First-principles data

| Crystal | Symmetry | Method | Colour CIELAB (L*) | Colour CIELAB (a*) | Colour CIELAB (b*) | Colour CIELAB (C*) |
|---|---|---|---|---|---|---|
| YSc₂ZnO | P4/mmm | r²SCAN | 79 | 1 | 2 | 2 |
| TaBS | R-3m | r²SCAN+rVV10 | 69 | 3 | 1 | 3 |
| Ba₂NiCuZn₆ | Fm3̄m | r²SCAN | 81 | -5 | 0.00 | 5 |
| MoBi₂S | C2/m | r²SCAN+rVV10 | 78 | 0.00 | 3 | 3 |
| Po | Pm3̄m | r²SCAN+rVV10 | 99 | 0.00 | 0.00 | 0.00 |
| Cs₂TlTeSe | P2₁/m | r²SCAN+rVV10 | 50 | -4 | -6 | 7 |
| Mg₅Ga | Cmmm | r²SCAN | 94 | 1 | 0.00 | 1 |
| CeSi₂ | I4₁/amd | r²SCAN | 78 | 3 | -1 | 3 |
| Ba5Ga3Al2Sn | P-6m2 | r²SCAN | 76 | 1 | 2 | 2 |
| ordered HfRhCuIn₀.₅Al₀.₅ | P4̄m2 | r²SCAN | 66 | 9 | -13 | 16 |
| SrPd₄Si₄ | I4/m | r²SCAN | 75 | -1 | -5 | 5 |
| YPdAl4Ge2 | R-3m | r²SCAN | 78 | -2 | 0.00 | 2 |
| BaNiO3-type BaTiSe₃ | - | r²SCAN+rVV10 | 60 | 5 | 0.00 | 5 |
| ZrTaAl4 | F-43m | r²SCAN | 78 | 2 | -2 | 2 |
| Ta₂NiIr | I4/mmm | r²SCAN | 84 | -3 | 4 | 5 |
| Sr₂Cu₃SnGe₄ | P4̄m2 | r²SCAN | 76 | 2 | -1 | 2 |